Computed values

gas-phase reaction SiPh(OMe)3 → SiPh(OMe)2 + OMe | ωB97M(2)//PBE0-D3(BJ) (remark: not checked against measurements) | bond-breaking enthalpy at 298 K: 514.1 kJ/mol
MnF2⁻ + O dissociation channel of electron attachment to an isolated MnOF2 molecule | r²SCAN-D4//ωB97X-D3(BJ) (remark: not checked against measurements) | thermodynamic energy threshold E_thr at 0 K: 2.53 eV
clean Si(100) surface with the p(2×2) buckled-dimer reconstruction, one impact of a neutral 50 eV Ar atom, normal impact on a slab at 0 K, aimed 0.1 Å away from the topmost Si, with a top Si atom 0.10 Å off the incident axis and another Si, 1.4 Å deep, 1.82 Å off it, taken when the force acting on the projectile is strongest | DFT-r2SCAN (remark: not checked against measurements; one trajectory, not a mean) | P.E. w.r.t. the resting slab and a non-interacting projectile: 20.04 eV
brookite TiO2 in Pbca | rev-vdW-DF2 | relative energy of a competing P42/mnm phase (this structure = 0): 0.009 eV per atom | relative energy of a competing I41/amd phase (this structure = 0): 0.000 eV per atom | relative energy of a competing Pbcn phase (this structure = 0): 0.000 eV per atom
isolated neutral Si–Ga diatomic system, lowest electronic state found, unrestricted calculation | scalar-relativistic r²SCAN | net number of unpaired electrons at 1.8 Å: 1 | net number of unpaired electrons at 2 Å: 3 | net number of unpaired electrons at 2.2 Å: 3
beta-Ga2O3, oxygen-site arsenic, at the O site with 3 Ga neighbors (average distance 1.91 Å), spin moment 1 μB in the +2 charge state and 0 μB in the +1 charge state, with the +1 charge state in a metastable structure | HSE06 + one-dimensional multiphonon theory (remark: one charge is never the lowest (negative U); the host also self-traps holes; the repulsion is overstated; such values missed their lab check badly, and real capture can be far faster) | hole capture cross-section σ_p at 300 K via direct multiphonon emission, defect charge q = +1 before capture: 1.1e-23 cm² | hole capture cross-section σ_p at 450 K via direct multiphonon emission, defect charge q = +1 before capture: 2.2e-22 cm² | direct multiphonon rate coefficient for hole capture at T = 300 K into the defect with initial charge q = +1: 6.4e-17 cm³/s | local Arrhenius activation energy of the cross-section for capturing a hole at charge +1, near 300 K: 0.19 eV
thermal ALD of TaSi2 on Si-terminated TaSi2(10-12) from TaF5, then Si3H8, doses: 10 Pa for 2 s then 100 Pa for 10 s, with 5 s purges | a mean-field microkinetic model on RPBE//rev-vdW-DF2 (worse than guessing on published processes) (remark: this model missed its lab check; some by-products' volatility is assumed; saturation is unsure, as dense layers rebuild the surface; no growth of TaSi2; that may be false, as this functional puts deposition too far uphill) | net Si GPC at 100 °C: 0.00 atoms/nm² | net Ta GPC at 100 °C: 0.00 atoms/nm² | net Si GPC at 200 °C: 0.00 atoms/nm² | net Ta GPC at 200 °C: 0.00 atoms/nm² | net Si GPC at 300 °C: 0.00 atoms/nm² | net Ta GPC at 300 °C: 0.00 atoms/nm²
GaAs in F-43m, cubic, gallium on the arsenic sublattice at the As-core 30° Shockley partial dislocation, Burgers vector 1/6⟨112⟩, line along ⟨110⟩, glide plane (111), core structure: glide set, with its core atoms paired along the line, one defect per 16.0 Å of line | dielectric-dependent r²SCAN hybrid on r²SCAN geometries (remark: the same calculation in r2SCAN missed its lab check in Si; includes the potential of a charged line, which depends on the cell) | defect–dislocation binding energy for q = -1, positive for attraction: 1.25 eV
gaseous IrHCl2⁻, doublet, anion of: dichlorohydridoiridium | ωB97X-D3(BJ) | Hirshfeld charge of the iridium atom: -0.16 e | Hirshfeld charge of the hydrogen atom: -0.05 e | Hirshfeld atomic charge of each Cl: -0.40 e | unpaired spin population on iridium from Hirshfeld analysis: 0.86 | unpaired spin population on hydrogen from Hirshfeld analysis: -0.01 | spin population (Hirshfeld) of each chlorine atom: 0.07
elementary step Mo(NH2)(CO)3* → Mo(NH)(CO)3* + H* on β-Mo2N(001) (Mo/N termination) | optB88-vdW//rev-vdW-DF2 (remark: the same calculation in rev-vdW-DF2 missed its lab check) | E_TS − E_IS, with the adsorbed reactant as initial state: 1.20 eV
reaction Nb(Cp)* → Nb* + (Cp)* on Si-terminated NbSi2(10-12) | harmonic transition-state theory on RPBE//rev-vdW-DF2 (remark: the surface itself rearranges; a much lower path may exist; DFT didn't follow the whole path) | log10 of the reverse rate constant in s⁻¹ at 300 °C, per site at unit coverages: 5.1
undoped tetragonal HfO2 (P42/nmc) with charge-uncompensated vacancies on 1.56% of O sites, variable-cell relaxation to zero stress, Hf32O63 supercell | HSE06 on r²SCAN+rVV10 geometries (remark: not checked against measurements) | highest occupied energy level vs. that of the polar Pca2_1 polymorph, aligned on the anions: 0.14 eV | conduction band minimum relative to that of the polar Pca21 phase (aligned at the anions): 0.01 eV